| Crystal | Case | Theory | Remark | ⁷¹Ga C_Q [MHz] |
|---|---|---|---|---|
| a-GaZnO (Ga:Zn = 1:1) | Ga atom (bonded to 4 O; 3.66 Å from the defect) at an O vacancy holding two H (charge +2; as one H on metal and a hydroxyl; the missing O was bonded to 2 Ga and 1 Zn; nearest metals Ga at 1.7 Å, Ga at 1.9 Å, Zn at 2.3 Å, Zn at 2.7 Å and Ga at 3.4 Å) | HSE06 on r2SCAN geometries | such values missed their lab check; a learned potential made the glass | 5.3 |